DFT results

Q: What does GAM give for the point defect Fe_Cu in Ir2PtCuAl8 (space group P422) (substitution level 1/4)?
A: The near-Fermi-level density of states (DOS, window half-width ≈ 0.4 eV) is 0.442 states/eV per atom.

Task: estimate the r²SCAN+SOC result for the point defect Ge_Al in 211 MAX phase V2AlC (substitution level 1/8).
Answer: near-Fermi-level density of states (DOS, window half-width ≈ 0.4 eV) 0.536 states/eV per atom

Task: estimate the BEEF-vdW result for Ti3Pt2PdZn2Al (space group Amm2).
Answer: near-Fermi-level density of states (DOS, window half-width ≈ 0.4 eV) 0.701 states/eV per atom

Q: What does DFT (LDA) give for the point defect Sb_Ge in CaGe2P2 (space group R-3m) (substitution level 1/14)?
A: The near-Fermi-level density of states (DOS, window half-width ≈ 0.4 eV) is 0.189 states/eV per atom.

Task: estimate the BEEF-vdW result for the point defect V_Te[0] (site 1 of 3) in a sheet of PtPdTe3Se (24-atom supercell).
Answer: near-Fermi-level density of states (DOS, window half-width ≈ 0.4 eV) 0.499 states/eV per atom

Task: estimate the HSE12s result for PdAu6Sn (space group P-6m2).
Answer: near-Fermi-level density of states (DOS, window half-width ≈ 0.4 eV) 0.251 states/eV per atom

Task: estimate the DFT (PBEsol) result for a neutral Cu vacancy in Ba2NiCu (space group R3m) (28-atom cell).
Answer: near-Fermi-level density of states (DOS, window half-width ≈ 0.4 eV) 0.839 states/eV per atom

Task: estimate the DFT (PBEsol) result for Hg substituting for Ga in Ta2Fe3Ga (space group P63/mmc) (1 in 6).
Answer: near-Fermi-level density of states (DOS, window half-width ≈ 0.4 eV) 0.879 states/eV per atom, spin polarization near EF 8.02 %, net spin magnetization integrated over the cell 26.17 Bohr magnetons and maximum atom-resolved spin moment 1.562 Bohr magnetons

Task: estimate the DFT (r2SCAN) result for La2Y2LuP5 (space group C2/m).
Answer: near-Fermi-level density of states (DOS, window half-width ≈ 0.4 eV) 0.088 states/eV per atom

Q: What does DFT (r2SCAN) give for PtPdSn4 (space group P4/mmm)?
A: The near-Fermi-level density of states (DOS, window half-width ≈ 0.4 eV) is 0.352 states/eV per atom.

Task: estimate the DFT (LDA) result for the point defect Au_Ag in Ba2RhAgN (space group P4/mmm) (substitution level 1/6).
Answer: near-Fermi-level density of states (DOS, window half-width ≈ 0.4 eV) 0.409 states/eV per atom

Q: What does HISS give for In substituting for Pd in PdAl5 (space group I4/mcm) (1 in 8)?
A: The near-Fermi-level density of states (DOS, window half-width ≈ 0.4 eV) is 0.203 states/eV per atom.

Task: estimate the r²SCAN+SOC result for the point defect Hf_Y in YScSb2 (space group R-3m) (substitution level 1/7).
Answer: near-Fermi-level density of states (DOS, window half-width ≈ 0.4 eV) 0.184 states/eV per atom

Q: What does hybrid DFT (HSE06) give for PtCu5 (space group Cm)?
A: The near-Fermi-level density of states (DOS, window half-width ≈ 0.4 eV) is 0.266 states/eV per atom.

Q: What does hybrid DFT (HSE06) give for SrAgO2 (space group P4/mmm)?
A: The near-Fermi-level density of states (DOS, window half-width ≈ 0.4 eV) is 0.118 states/eV per atom.

Task: estimate the vdW-DF3-opt2 result for HfTaSi2C4 (space group P3m1).
Answer: near-Fermi-level density of states (DOS, window half-width ≈ 0.4 eV) 0.257 states/eV per atom

Q: What does DFT (PBEsol) give for the point defect Ga_Zn (site 2 of 5) in Ba2CuZn7 (space group P-4m2) (with 7.14% gallium)?
A: The near-Fermi-level density of states (DOS, window half-width ≈ 0.4 eV) is 0.570 states/eV per atom.

Task: estimate the r²SCAN+SOC result for the point defect H_i[0] in Ba4Se2IBr (space group P2/m) (32-atom supercell).
Answer: near-Fermi-level density of states (DOS, window half-width ≈ 0.4 eV) 0.422 states/eV per atom

Task: estimate the HSEsol result for CaCuAs (space group P-6m2).
Answer: near-Fermi-level density of states (DOS, window half-width ≈ 0.4 eV) 0.146 states/eV per atom

Task: estimate the r²SCAN+rVV10 result for Heusler LiNi2Ge (space group Fm-3m).
Answer: near-Fermi-level density of states (DOS, window half-width ≈ 0.4 eV) 0.574 states/eV per atom

Task: estimate the DFT (PBEsol) result for the point defect Nb_Ta in TaMoCo5Pt (space group Amm2) (substitution level 1/4).
Answer: near-Fermi-level density of states (DOS, window half-width ≈ 0.4 eV) 0.872 states/eV per atom, spin polarization near EF -6.90 %, net spin magnetization integrated over the cell 7.007 Bohr magnetons and maximum atom-resolved spin moment 0.497 Bohr magnetons

Q: What does hybrid DFT (HSE06) give for the point defect Bi_i[0] in Ca2BiAs (space group P4/mmm) (32-atom supercell)?
A: The near-Fermi-level density of states (DOS, window half-width ≈ 0.4 eV) is 0.387 states/eV per atom.

Q: What does DFT (PBEsol) give for Si substituting for Ge in LaIr2Ge (space group I41/amd) (12.5% Si)?
A: The near-Fermi-level density of states (DOS, window half-width ≈ 0.4 eV) is 0.419 states/eV per atom.

Q: What does v2-sregTM give for δ-Al3Ni2?
A: The near-Fermi-level density of states (DOS, window half-width ≈ 0.4 eV) is 0.296 states/eV per atom.